- TiSe (P-6m2), I substituting for Se, 1 in 18: HISS density of states N(E) averaged over approximately EF ± 0.4 eV 0.203 states/eV per atom
- YCuAl (P-62m): PBEsol density of states N(E) averaged over approximately EF ± 0.4 eV 0.544 states/eV per atom
- C3 Ge3 Si4 (No. 8), V_C^0 center (site 1 of 3), 30-atom cell: SOGGA density of states N(E) averaged over approximately EF ± 0.4 eV 0.196 states/eV per atom
- N2 W1 Zr1 (No. 174), Hf_Zr center (3-fold site), 16.7% Hf: rev-vdW-DF2 density of states N(E) averaged over approximately EF ± 0.4 eV 0.169 states/eV per atom
- Heusler TiCu2Al: BEEF-vdW density of states N(E) averaged over approximately EF ± 0.4 eV 0.509 states/eV per atom
- Ca2MnGaO5 (Cm): HSE06 density of states N(E) averaged over approximately EF ± 0.4 eV 0.015 states/eV per atom, largest local spin magnetic moment μ_spin 3.479 μB
- Al2 Ir1 Ru3 Ti2 (No. 123), Mo_Ru center (next to 4 Al and 4 Ti), 1 in 12: N12 density of states N(E) averaged over approximately EF ± 0.4 eV 0.492 states/eV per atom
- Sn6SiGe3 (Imm2): AM05 density of states N(E) averaged over approximately EF ± 0.4 eV 0.100 states/eV per atom
- Bi1 La3 N1 P1 (No. 11): r2SCAN density of states N(E) averaged over approximately EF ± 0.4 eV 0.102 states/eV per atom
- D03 Mg3Y (No. 225): HSE03 density of states N(E) averaged over approximately EF ± 0.4 eV 0.409 states/eV per atom
- ordered HfTa0.5Nb1.5C3 (No. 164), V_C^0 center (next to 3 Hf and 3 Nb), 48-atom cell: r2SCAN density of states N(E) averaged over approximately EF ± 0.4 eV 0.304 states/eV per atom
- Bi1 Pd4 Pt4 (No. 139): r2SCAN density of states N(E) averaged over approximately EF ± 0.4 eV 0.945 states/eV per atom
- Al3 Cu4 Zn1 (No. 51), V_Zn^0 center, 32-atom cell: PBEsol density of states N(E) averaged over approximately EF ± 0.4 eV 0.237 states/eV per atom
- Ag1 Ga2 Pd2 Sc1 (No. 164): HSE12s density of states N(E) averaged over approximately EF ± 0.4 eV 0.345 states/eV per atom
- S1 Sb1 Ti2 (No. 160), O_i^0 center, 52-atom cell: r2SCAN density of states N(E) averaged over approximately EF ± 0.4 eV 0.664 states/eV per atom
- HfSnS3Te (Cm): TASK density of states N(E) averaged over approximately EF ± 0.4 eV 0.040 states/eV per atom
- Ca1 P4 Ru6 (No. 187): optB86b-vdW density of states N(E) averaged over approximately EF ± 0.4 eV 0.597 states/eV per atom
- Fe3O4 (I41/amd), Si substituting for Fe (4-fold site), 1 in 12: SCAN density of states N(E) averaged over approximately EF ± 0.4 eV 0.443 states/eV per atom, degree of spin polarisation around EF -99.90 %, total spin moment per cell 50 μB, largest local spin magnetic moment μ_spin 4.037 μB
- TaW2Mo5 (I4/mmm), neutral W-on-Ta antisite, 32-atom cell: HSE06 density of states N(E) averaged over approximately EF ± 0.4 eV 0.381 states/eV per atom
- Pt3 Te8 Ti1 (No. 164), Rh_Pt center (site 1 of 2), 1 in 12: r²SCAN+D3(BJ) density of states N(E) averaged over approximately EF ± 0.4 eV 0.465 states/eV per atom
- Ba2 O6 Re1 Sr1 (No. 12): PBEsol density of states N(E) averaged over approximately EF ± 0.4 eV 0.500 states/eV per atom
- La2PdCu3Al4 (P-4m2): AM05 density of states N(E) averaged over approximately EF ± 0.4 eV 0.674 states/eV per atom
- N3 Ti5 V1 (No. 65), S_N center (site 4 of 4), 1 in 12: PBEsol density of states N(E) averaged over approximately EF ± 0.4 eV 0.574 states/eV per atom
- Ba2 Ge1 Te5 (No. 8), V_Te^0 center (site 2 of 4), 32-atom cell: PBEsol density of states N(E) averaged over approximately EF ± 0.4 eV 0.145 states/eV per atom
- ordered Ba0.5Ca0.5RhGe (No. 99), Sb_Ge center (site 2 of 2), 1 in 8: AM05 (remark: doubtful: the average over energy may be far from the value at the Fermi level itself, and can even change the other way) density of states N(E) averaged over approximately EF ± 0.4 eV 0.546 states/eV per atom
- ordered W1.5Mo1.5Al (No. 155), Ge_Al center, 1 in 8: r2SCAN density of states N(E) averaged over approximately EF ± 0.4 eV 0.411 states/eV per atom
- Au1 Ca1 Sr2 (No. 62): PBEsol density of states N(E) averaged over approximately EF ± 0.4 eV 0.930 states/eV per atom, G_VRH 10.26 GPa, Young's modulus E in the Hill approximation 26.78 GPa, Poisson's ratio νH in the Hill approximation 0.305, isotropic aggregate VP 2.790 km s⁻¹, transverse sound velocity vt of the polycrystalline aggregate 1.478 km s⁻¹
- CaCu8Zn4 (C2/m): r²SCAN+SOC density of states N(E) averaged over approximately EF ± 0.4 eV 0.339 states/eV per atom
- Ru6 Si5 Zn1 (No. 12): HSE06 density of states N(E) averaged over approximately EF ± 0.4 eV 0.177 states/eV per atom
- In5BN3P3 (P3m1), Mg substituting for In (site 4 of 5), 5% Mg: PBEsol density of states N(E) averaged over approximately EF ± 0.4 eV 0.082 states/eV per atom
- Cu1 S4 Sb1 Sn1 (No. 74), Hg_Sb center, 1 in 4: r2SCAN density of states N(E) averaged over approximately EF ± 0.4 eV 0.222 states/eV per atom
- ordered Hf0.5Zr1.5CN (No. 12): HISS density of states N(E) averaged over approximately EF ± 0.4 eV 0.219 states/eV per atom